crystal	symmetry	case	functional	remark	result
WC	P-6m2	WC-type, uniaxial tension along [0001], other stress components relaxed	r2SCAN	-	energy relative to the unstrained structure at 1% tensile strain 3.0 meV atom⁻¹; energy relative to the unstrained structure at 2.5% tensile strain 18.2 meV atom⁻¹; energy relative to the unstrained structure at 5% tensile strain 69.3 meV atom⁻¹; energy relative to the unstrained structure at 7.5% tensile strain 148.5 meV atom⁻¹; energy relative to the unstrained structure at 10% tensile strain 251.2 meV atom⁻¹; energy relative to the unstrained structure at 12.5% tensile strain 373.6 meV atom⁻¹
RuSi	Pm-3m	in shear on (110) along [001], other stresses relaxed	r2SCAN	past the first instability in r2SCAN	stored elastic energy under 35% shear deformation 320.7 meV atom⁻¹
NiAl₃	Pnma	cementite structure with lattice parameters c < a < b, uniaxial tensile stress in the [100] direction, transverse stresses relaxed	r2SCAN	-	energy relative to the unstrained structure at 15% tensile strain 121.3 meV atom⁻¹
VAl3	I4/mmm	D022 structure, in shear on (001) along [110], other stresses relaxed	r2SCAN	run without spin, though a magnetic state lies lower at the highest stress; past the first instability in r2SCAN	stored elastic energy under 21% shear deformation 203.4 meV atom⁻¹; stored elastic energy under 24.5% shear deformation 261.5 meV atom⁻¹; stored elastic energy under 28% shear deformation 317.9 meV atom⁻¹
Mo	Im-3m	ordered alloy formed by replacing 1 out of every 16 Mo atoms with Zr, Mo₁₅Zr (Pm-3m), neutral cell, [100] uniaxial tension with lateral and shear stresses relaxed	r2SCAN	-	energy relative to the unstrained structure at 1% tensile strain 1.8 meV atom⁻¹; energy relative to the unstrained structure at 2.5% tensile strain 11.1 meV atom⁻¹; energy relative to the unstrained structure at 5% tensile strain 42.1 meV atom⁻¹; energy relative to the unstrained structure at 7.5% tensile strain 89.6 meV atom⁻¹; energy relative to the unstrained structure at 10% tensile strain 149.5 meV atom⁻¹; energy relative to the unstrained structure at 11.2% tensile strain 182.3 meV atom⁻¹
Cu	Fm-3m	ordered alloy formed by replacing 1 out of every 16 Cu atoms with Si, Cu₁₅Si, no net charge, symmetry Im-3m, stretched along [110], other stresses zero	r2SCAN	-	energy relative to the unstrained structure at 10% tensile strain 26.1 meV atom⁻¹